Simulation summary

[revPBE] ScSb₃Se₂Te₄, neutral Te antisite on the Se site (3-fold site) in a sheet, 20 atoms per supercell (remark: doubtful): VBM depth below vacuum = 4.7 eV